AM05 gives In2Ga5As7 in R3m a calculated band gap of 0.00 eV.
HSE06 gives Rb2TeSeS4 in P1 (+2.4% uniaxial strain along [001], other dimensions held) a calculated band gap of 1.96 eV.
PBEsol gives Cu5GaZn4 in P4/mmm a volume of 12.5 Å³ per atom.
HSE06 predicts that BeCu2I4 in I-42m has a lattice constant a of 6.140 Å, a lattice constant c of 11.34 Å, a density of 5.000 g/cm³ and a mean distance to the nearest neighbour of 2.480 Å.
HSE06+D3(BJ) predicts that Cl8Ge3 in F-43c (at a pressure of 4 GPa) has an electron effective mass of 0.97 electron masses.
PBEsol predicts that Ag3Bi2KRb2 in R-3m (remark: doubtful) has an electron effective mass of 0.27 electron masses.
r2SCAN predicts that FeGe4Sc2Sn2 in I4/mmm has a density of states within about 0.2 eV of the Fermi level of 0.309 states/eV per atom.
r2SCAN predicts that Ag5Cu3 in I4mm has a density of states within about 0.2 eV of the Fermi level of 0.248 states/eV per atom, an elastic constant C11 of 141.8 GPa, an elastic constant C12 of 104.0 GPa, an elastic constant C13 of 110.2 GPa, an elastic constant C33 of 128.4 GPa and an elastic constant C44 of 50.36 GPa.
PET-OMAD-S (machine-learned potential) gives AsSbZn in P3m1 (biaxially strained by -4.5% in the (0001) plane, cell otherwise fixed) an energy relative to the unstrained cell of 43.38 meV/atom and a mean in-plane stress, positive in tension of -8.243 GPa.
PBEsol predicts that Co5Mo2Ni4W in Pmm2 (at a pressure of 2 GPa) has a density of states within about 0.4 eV of the Fermi level of 1.119 states/eV per atom.
vdW-DF predicts that B11 AuTi has a density of states within about 0.2 eV of the Fermi level of 0.547 states/eV per atom and a mean Fermi velocity of 3.933 10⁵ m/s.
r2SCAN+rVV10 gives TaCoRu in P63/mmc a formation energy of -0.24 eV per atom.
PBEsol+D3 gives NaAlO2 in P63/mmc a volume of 11.1 Å³ per atom.
HSE06 predicts that Cl6Hf2Na in P-31m (remark: doubtful: it includes the strain energy of another functional's geometry) has a formation energy of -1.58 eV per atom.
LAK gives GaN3ScY in Imm2 (at a pressure of 2.5 GPa) a hole mass (harmonic mean over directions) of 0.519 m_e.
PBEsol gives C2MnY in Cmcm (moments alternating up-down-up-down) a magnetic moment of 0.00 μB per atom.
HSE06 predicts that AlTiZn in P63/mmc has a calculated band gap of 0.00 eV.
SevenNet-l3i5 (machine-learned potential) predicts that WTiSe3Te in P-3m1 (remark: doubtful: it includes the strain energy of another functional's geometry) has a formation energy of -0.68 eV per atom.
PET-OMat-S (machine-learned potential) gives MgPbSSe in R3m a volume of 23.8 Å³ per atom.
r2SCAN predicts that Ir3Y2Zr in P4/mmm has a density of states within about 0.2 eV of the Fermi level of 0.440 states/eV per atom.
PET-OMat-S (machine-learned potential) gives ordered Ga0.2Sc0.8N in R-3m a bulk modulus of 198 GPa.
r2SCAN predicts that BaIr2BAs in I4mm (+3.6% shear strain between [110] and [001]) has a density of states within about 0.2 eV of the Fermi level of 0.274 states/eV per atom, an energy relative to the unstrained cell of 3.131 meV/atom and a shear stress of 1.429 GPa.
r2SCAN predicts that Hf3Te2Se in R32 has a formation energy of -0.93 eV per atom.
LAK gives RuIrCo in P3m1 (at 8 GPa) a density of states within about 0.2 eV of the Fermi level of 0.776 states/eV per atom, a spin polarisation near the Fermi level of -4.06 % and a largest spin moment on one atom of 2.188 μB.
PBEsol gives Al6PtRu5 in Cmmm a density of states within about 0.4 eV of the Fermi level of 0.578 states/eV per atom.
r2SCAN gives InHfZr4N4 in Cm a density of states within about 0.2 eV of the Fermi level of 0.427 states/eV per atom.
HSE06 gives AsB2Bi in R3m (ε = +2% along [11-20], all other strain components zero) a calculated smallest direct gap of 0.641 eV.
WC predicts that AlMn in Pm-3m (-1.5% [111] uniaxial strain) has a calculated band gap of 0.00 eV.
r2SCAN gives MgO3Zr in P4mm a density of 3.842 g/cm³, a mean distance to the nearest neighbour of 2.010 Å, a lattice constant a of 3.928 Å, a lattice constant c of 4.580 Å and a mean distance from the Zr site to its 5 nearest neighbours of 2.034 Å.
r2SCAN predicts that Co in Pm-3n has a density of states within about 0.2 eV of the Fermi level of 1.071 states/eV per atom, a spin polarisation near the Fermi level of -76.10 %, a shear modulus (Hill average) of 80.68 GPa, a Young's modulus (Hill average) of 215.1 GPa, an elastic constant C11 of 384.6 GPa and an elastic constant C12 of 129.7 GPa. In the lab, Co (P63/mmc) shows a shear modulus of 74.82 GPa (polycrystal, 298 K). In the lab, Co (hcp, P63/mmc) shows a Young's modulus of 206.8 GPa.
MACE-MPA-0 (machine-learned potential) gives ordered PbZnS1.75Se0.25 in P3m1 a volume of 27.6 Å³ per atom.
PBEsol predicts that Ba2LaO6Sb in R-3 ((0001) plane strained biaxially by -0.5%) has a calculated smallest direct gap of 4.115 eV.